With LDA, we obtain for B₇NP₆ (I4̄m2) a hole mass (harmonic mean over directions) of 0.318 m_e.